{"compound": "Ca3Ru2O7", "space_group": "Cmc21", "method": "r²SCAN", "mean Bader basin volume (Ca) [Å³]": 11.6, "mean Bader basin volume (Ru) [Å³]": 10.5, "mean Bader basin volume (O) [Å³]": 12.7}
{"compound": "monoclinic barium yttrium uranium sulfide Ba2YUS6", "space_group": "No. 14", "method": "r2SCAN+rVV10", "mean Bader basin volume (Ba) [Å³]": 27.2, "mean Bader basin volume (Y) [Å³]": 14.2, "mean Bader basin volume (U) [Å³]": 18.0, "mean Bader basin volume (S) [Å³]": 31.0}
{"compound": "orthorhombic silver manganese palladium oxide AgMnPdO4", "space_group": "No. 74", "method": "r2SCAN+U", "mean Bader basin volume (Ag) [Å³]": 18.7, "mean Bader basin volume (Mn) [Å³]": 8.5, "mean Bader basin volume (Pd) [Å³]": 11.6, "mean Bader basin volume (O) [Å³]": 11.5}
{"compound": "hexagonal Zr-Ni-Rh-Al compound Zr3Ni2RhAl3", "space_group": "No. 189", "method": "r²SCAN", "mean Bader basin volume (Zr) [Å³]": 14.5, "mean Bader basin volume (Ni) [Å³]": 22.0, "mean Bader basin volume (Rh) [Å³]": 29.0, "mean Bader basin volume (Al) [Å³]": 10.3}
{"compound": "triclinic manganese aluminum silicide Mn3Al2Si3", "space_group": "No. 2", "method": "r²SCAN", "mean Bader basin volume (Mn) [Å³]": 14.0, "mean Bader basin volume (Al) [Å³]": 6.9, "mean Bader basin volume (Si) [Å³]": 15.3}
{"compound": "Eu3AsSe2", "space_group": "Immm", "method": "r2SCAN+rVV10", "mean Bader basin volume (Eu) [Å³]": 20.0, "mean Bader basin volume (As) [Å³]": 36.8, "mean Bader basin volume (Se) [Å³]": 34.9}
{"compound": "monoclinic Rb2UBr4Cl2", "space_group": "No. 12", "method": "r2SCAN+U", "mean Bader basin volume (Rb) [Å³]": 30.8, "mean Bader basin volume (U) [Å³]": 19.6, "mean Bader basin volume (Br) [Å³]": 41.3, "mean Bader basin volume (Cl) [Å³]": 34.5}
{"compound": "trigonal thallium magnesium zinc fluoride Tl3Mg2ZnF9", "space_group": "No. 164", "method": "r²SCAN", "mean Bader basin volume (Tl) [Å³]": 23.5, "mean Bader basin volume (Mg) [Å³]": 4.7, "mean Bader basin volume (Zn) [Å³]": 8.6, "mean Bader basin volume (F) [Å³]": 13.0}
{"compound": "monoclinic calcium vanadium oxide Ca2VO4", "space_group": "No. 14", "method": "r2SCAN+U", "mean Bader basin volume (Ca) [Å³]": 11.8, "mean Bader basin volume (V) [Å³]": 8.3, "mean Bader basin volume (O) [Å³]": 15.1}
{"compound": "monoclinic manganese vanadium selenide Mn2VSe4", "space_group": "No. 12", "method": "r²SCAN", "mean Bader basin volume (Mn) [Å³]": 11.7, "mean Bader basin volume (V) [Å³]": 11.0, "mean Bader basin volume (Se) [Å³]": 27.2}
{"compound": "triclinic C5H6N2O4", "space_group": "No. 2", "method": "r2SCAN+rVV10", "mean Bader basin volume (C) [Å³]": 8.1, "mean Bader basin volume (H) [Å³]": 3.8, "mean Bader basin volume (O) [Å³]": 16.6, "mean Bader basin volume (N) [Å³]": 12.1}
{"compound": "K3Mg2NiF9", "space_group": "P-3m1", "method": "r2SCAN+U", "mean Bader basin volume (K) [Å³]": 17.0, "mean Bader basin volume (Mg) [Å³]": 4.4, "mean Bader basin volume (Ni) [Å³]": 8.5, "mean Bader basin volume (F) [Å³]": 13.6}
{"compound": "orthorhombic strontium tin sulfide Sr2SnS5", "space_group": "No. 18", "method": "r²SCAN", "mean Bader basin volume (Sr) [Å³]": 18.2, "mean Bader basin volume (Sn) [Å³]": 16.4, "mean Bader basin volume (S) [Å³]": 27.6}
{"compound": "C22H32F12N8P2Pd", "space_group": "P-1", "method": "r2SCAN+rVV10", "mean Bader basin volume (N) [Å³]": 11.0, "mean Bader basin volume (H) [Å³]": 6.1, "mean Bader basin volume (Pd) [Å³]": 19.8, "mean Bader basin volume (C) [Å³]": 9.3, "mean Bader basin volume (P) [Å³]": 2.1, "mean Bader basin volume (F) [Å³]": 14.6}
{"compound": "rhombohedral Mg-Rh-Al compound Mg16RhAl12", "space_group": "No. 160", "method": "r²SCAN", "mean Bader basin volume (Mg) [Å³]": 7.9, "mean Bader basin volume (Rh) [Å³]": 32.4, "mean Bader basin volume (Al) [Å³]": 33.1}
{"compound": "monoclinic rubidium lithium lead iodide RbLiPbI4", "space_group": "No. 11", "method": "r2SCAN+rVV10", "mean Bader basin volume (Rb) [Å³]": 30.8, "mean Bader basin volume (Li) [Å³]": 3.8, "mean Bader basin volume (Pb) [Å³]": 27.6, "mean Bader basin volume (I) [Å³]": 52.9}
{"compound": "Ba4GaAs4", "space_group": "P42/nmc", "method": "r2SCAN+rVV10", "mean Bader basin volume (Ba) [Å³]": 29.7, "mean Bader basin volume (Ga) [Å³]": 15.5, "mean Bader basin volume (As) [Å³]": 41.6}
{"compound": "monoclinic K2Au2P2Se6", "space_group": "No. 12", "method": "r2SCAN+rVV10", "mean Bader basin volume (K) [Å³]": 21.6, "mean Bader basin volume (Au) [Å³]": 29.1, "mean Bader basin volume (P) [Å³]": 14.7, "mean Bader basin volume (Se) [Å³]": 31.4}
{"compound": "tetragonal Sr-Ni-Rh-Sn compound Sr2NiRh3Sn4", "space_group": "No. 115", "method": "r²SCAN", "mean Bader basin volume (Sr) [Å³]": 18.9, "mean Bader basin volume (Ni) [Å³]": 17.7, "mean Bader basin volume (Rh) [Å³]": 24.2, "mean Bader basin volume (Sn) [Å³]": 23.1}
{"compound": "Zn3Al5", "space_group": "P-1", "method": "r²SCAN", "mean Bader basin volume (Zn) [Å³]": 18.2, "mean Bader basin volume (Al) [Å³]": 14.7}
{"compound": "tetragonal Ho-Fe-Ga compound Ho2FeGa8", "space_group": "No. 123", "method": "r²SCAN", "mean Bader basin volume (Ho) [Å³]": 15.7, "mean Bader basin volume (Fe) [Å³]": 13.6, "mean Bader basin volume (Ga) [Å³]": 18.7}
{"compound": "monoclinic strontium niobium vanadium oxide Sr3NbV2O9", "space_group": "No. 3", "method": "r2SCAN+U", "mean Bader basin volume (Sr) [Å³]": 15.6, "mean Bader basin volume (Nb) [Å³]": 8.6, "mean Bader basin volume (V) [Å³]": 7.1, "mean Bader basin volume (O) [Å³]": 12.4}
{"compound": "cubic La6Ga2ON", "space_group": "No. 225", "method": "r2SCAN+rVV10", "mean Bader basin volume (La) [Å³]": 25.1, "mean Bader basin volume (Ga) [Å³]": 37.9, "mean Bader basin volume (O) [Å³]": 12.2, "mean Bader basin volume (N) [Å³]": 13.6}
{"compound": "ScNbRh2Bi2", "space_group": "Pmn21", "method": "r²SCAN", "mean Bader basin volume (Sc) [Å³]": 11.9, "mean Bader basin volume (Nb) [Å³]": 16.2, "mean Bader basin volume (Rh) [Å³]": 22.2, "mean Bader basin volume (Bi) [Å³]": 27.4}
{"compound": "monoclinic calcium zinc antimonide Ca2ZnSb2", "space_group": "No. 14", "method": "r2SCAN+rVV10", "mean Bader basin volume (Ca) [Å³]": 15.2, "mean Bader basin volume (Zn) [Å³]": 17.9, "mean Bader basin volume (Sb) [Å³]": 45.2}
{"compound": "monoclinic thallium mercury zinc chloride Tl2HgZnCl6", "space_group": "No. 12", "method": "r2SCAN+rVV10", "mean Bader basin volume (Tl) [Å³]": 31.0, "mean Bader basin volume (Hg) [Å³]": 20.1, "mean Bader basin volume (Zn) [Å³]": 10.4, "mean Bader basin volume (Cl) [Å³]": 27.6}
{"compound": "tetragonal Hf-Mo-Zn compound Hf2MoZn", "space_group": "No. 123", "method": "r²SCAN", "mean Bader basin volume (Hf) [Å³]": 15.7, "mean Bader basin volume (Mo) [Å³]": 21.8, "mean Bader basin volume (Zn) [Å³]": 19.5}
{"compound": "rhombohedral La-Rh-Ir-In compound La6RhIrIn2", "space_group": "No. 148", "method": "r²SCAN", "mean Bader basin volume (La) [Å³]": 27.7, "mean Bader basin volume (Rh) [Å³]": 29.5, "mean Bader basin volume (Ir) [Å³]": 31.9, "mean Bader basin volume (In) [Å³]": 52.6}
{"compound": "hexagonal calcium copper germanide CaCuGe", "space_group": "No. 187", "method": "r²SCAN", "mean Bader basin volume (Ca) [Å³]": 13.6, "mean Bader basin volume (Cu) [Å³]": 19.6, "mean Bader basin volume (Ge) [Å³]": 26.6}
{"compound": "trigonal Ti-Nb-Mn compound Ti3NbMn8", "space_group": "No. 156", "method": "r²SCAN", "mean Bader basin volume (Ti) [Å³]": 11.4, "mean Bader basin volume (Nb) [Å³]": 17.1, "mean Bader basin volume (Mn) [Å³]": 15.1}
{"compound": "orthorhombic tantalum nickel boride TaNi2B4", "space_group": "No. 71", "method": "r²SCAN", "mean Bader basin volume (Ta) [Å³]": 10.6, "mean Bader basin volume (Ni) [Å³]": 9.6, "mean Bader basin volume (B) [Å³]": 7.5}
{"compound": "SrAuScSe3", "space_group": "C2/m", "method": "r²SCAN", "mean Bader basin volume (Sr) [Å³]": 19.0, "mean Bader basin volume (Au) [Å³]": 24.8, "mean Bader basin volume (Sc) [Å³]": 11.1, "mean Bader basin volume (Se) [Å³]": 30.6}